{"formula": "NaMgP", "sg": "P4/nmm", "case": "element: Na, at: M", "xc": "PBEsol, harmonic", "root-mean-square displacement of Na along one axis at 298 K by PBEsol [Å]": 0.176}